Computed values

According to HSE06-D3(BJ)//r2SCAN+rVV10, the reaction [C6H6N]* + HfCpCl3 → Cl* + [C6H6N]Hf(C5H5)Cl2 (HfCpCl3 = trichloro(cyclopentadienyl)hafnium) at a full inhibitor layer of aniline (bound by aniline + OH* → C6H6N* + H2O; 4.2 per nm²), less one molecule per cell, on a-HfO2 with a surface OH coverage of 6.7 per nm² (1.19 nm² supercell) (remark: not checked against measurements; from a constrained structure, not a true saddle; one patch of a glass that a learned potential made) has an ETS relative to the separated reactants of 0.05 eV and a transition-state energy relative to the adsorbed state of 0.98 eV.
According to rev-vdW-DF2//r2SCAN+rVV10, the reaction [C2H3O2]* + Mo(CO)6 → [C2H3O2]Mo(CO)5* + CO at a full inhibitor layer of acetic acid (bound by AcOH → C2H3O2* + ½ H2; 5.6 per nm²) on clean (100) surface of TiN (1.78 nm² supercell) (remark: not checked against measurements; other bonds change too) has an ETS relative to the separated reactants of 2.04 eV, a transition-state energy relative to the adsorbed state of 2.40 eV, an E(adsorbed products) − E(separated reactants) of 1.32 eV and an overall reaction energy, separated reactants to separated products of 1.33 eV.
At the optB88-vdW//r2SCAN+rVV10 level, the reaction Hf(NMe2)4 → Hf(NMe2)3* + NMe2* (Hf(NMe2)4 = tetrakis(dimethylamido)hafnium) at a full inhibitor layer of octylphosphonic acid (bound by OctPO3H2 → PC8H18O3* + ½ H2; 5.4 per nm²) on bare Cu(111) (1.48 nm² cell) (remark: not checked against measurements; a surface atom is drawn up, over an unknown barrier; from a constrained structure, not a true saddle; its electronic state is in doubt; the inhibitors move aside, over an unknown barrier) shows an ETS relative to the separated reactants of 3.59 eV and a transition-state energy relative to the adsorbed state of 4.34 eV.
At the rev-vdW-DF2//r2SCAN+rVV10 level, the reaction [C4H9S]* + Mo(cht)(CO)3 → [C4H9S]Mo(cht)(CO)2* + CO (Mo(cht)(CO)3 = tricarbonyl(cycloheptatriene)molybdenum) at a full inhibitor layer of butanethiol (bound by BuSH → C4H9S* + ½ H2; 6.1 per nm²) on clean W(110) (1.48 nm² supercell) (remark: not checked against measurements; from a constrained structure, not a true saddle) shows an ETS relative to the separated reactants of 7.93 eV.
At the ωB97M-V//r2SCAN+rVV10 level, the reaction [C7H5O2]* + Ru(tmm)(CO)3 → [C7H5O2]Ru(tmm)(CO)2* + CO (Ru(tmm)(CO)3 = tricarbonyl(trimethylenemethane)ruthenium) at a full inhibitor layer of benzoic acid (bound by PhCOOH + OH* → C7H5O2* + H2O; 3.4 per nm²), less one molecule per cell, on amorphous SiO2 with 4.1 OH per nm² (1.45 nm² cell) (remark: not checked against measurements; an unconfirmed saddle; one patch of a glass that a learned potential made; the slab has a lower form) shows an ETS relative to the separated reactants of 0.83 eV and a transition-state energy relative to the adsorbed state of 1.72 eV.
According to optB88-vdW//r2SCAN+rVV10, the reaction Hf(NMe2)4 → C8H23HfN4* + H* (by C-H scission; Hf(NMe2)4 = tetrakis(dimethylamido)hafnium) at a full inhibitor layer of 1-hexene (bound by BuCHCH2 → C6H11* + ½ H2; 4.4 per nm²), less one molecule per cell, on bare Ru(0001) (1.57 nm² cell) (remark: not checked against measurements) has an ETS relative to the separated reactants of 0.10 eV, a transition-state energy relative to the adsorbed state of 1.45 eV, a shift of the transition-state energy by the inhibitor, inhibited less uninhibited surface, each at its best site of 2.82 eV and an E(adsorbed products) − E(separated reactants) of -0.49 eV.
At the optB88-vdW//r2SCAN+rVV10 level, the reaction MoO2Cl2 → MoO2Cl* + Cl* at a full inhibitor layer of CF3C2H4SH (bound by CF3C2H4SH → C3H4SF3* + ½ H2; 5.9 per nm²), less one molecule per cell, on clean Mo(110) (1.54 nm² supercell) (remark: not checked against measurements; the reference layer relaxed to a lower form; the top may be a constrained point on the way into the layer; the top of the way in, as none of the reaction's own was located) shows an ETS relative to the separated reactants of 0.10 eV.